Simulation summary

Crystal	Case	Theory	Remark	Result
gaseous GaMe(nBu)⁻	anion of: butyl(methyl)gallium	ωB97M-V//ωB97X-D3(BJ)	-	spin multiplicity of the ground state 1
amorphous Ga2O3	O atom (bonded to 3 Ga; 3.88 Å from the defect) at interstitial H (charge +1; as a hydroxyl; nearest metals Ga at 2.4 Å, Ga at 2.6 Å, Ga at 2.6 Å, Ga at 3.1 Å and Ga at 3.4 Å)	LAK on r2SCAN geometries	such values missed their lab check; a learned potential made the glass; includes a lasting rearrangement of the glass	C_Q(¹⁷O) 4.96 MHz
the reaction CHCHC* → C2H2* + C* on Ni/Si-terminated NiSi(010) (axes b < a < c)	-	RPBE//rev-vdW-DF2	not checked against measurements	reaction energy with each species adsorbed separately 0.46 eV
wurtzite-type GaN with calcium substituted on 8.33% and titanium on 8.33% of the cation sites	fully relaxed, single Ga40Ca4Ti4N48 SQS	r2SCAN+rVV10	-	effective coordination number (ECN) of Ga 3.9; average bond distance of Ga to its bonded neighbors 1.949 angstrom; effective coordination number (ECN) of Ca 4.0; average bond distance of Ca to its bonded neighbors 2.254 angstrom; effective coordination number (ECN) of Ti 3.9; average bond distance of Ti to its bonded neighbors 1.941 angstrom
initially bare wurtzite ZnO(10-10) slab with 8.9 adsorbed HCl per nm²	simulation cell with a 1.34 nm² cross-section parallel to the surface	RPBE//r2SCAN+rVV10	a rebuilt layer, which a real surface needn't reach	vacuum level shift relative to the unmodified surface, referenced to the electrostatic potential deep in the slab 1.47 eV
reaction Ru(cymene)(chd)* → Ru(cyclo[CH2CHCHCHCHCH])(cymene)* + H* on Ru(0001) precovered with 5.7 NH per nm²	1.59 nm² cell, chd: 1,3-cyclohexadiene, cymene: p-cymene	harmonic transition-state theory on optB88-vdW//rev-vdW-DF2	the same calculation in rev-vdW-DF2 missed its lab check on clean surfaces' barriers; any barrier to entering the layer is left out; may be too fast, as any rise to the separated fragments isn't counted	log10 of the reactive sticking coefficient at 300 °C, neglecting site blocking by the layer -1.6
isolated Cu adatom on 1 ML pseudomorphic Zn/Cu(100)	-	r2SCAN+rVV10	this method missed its lab check on metal adatoms; the added element's arrangement is assumed	atomic adsorption energy with respect to the isolated atom (negative means binding) -3.229 eV
O-site F dopant in a-InGaZnO4 (3 K/ps quench)	O site originally coordinated by Zn (1.98 Å) and three In (2.15, 2.17, 2.19 Å), EF at the CBM, referenced to ½F2 and ½O2	HISS	a learned potential made the glass; not checked against measurements; one site in one model	defect formation energy E^f[X^q] for q = +1 -0.71 eV; defect formation energy E^f[X^q] for q = -1 1.12 eV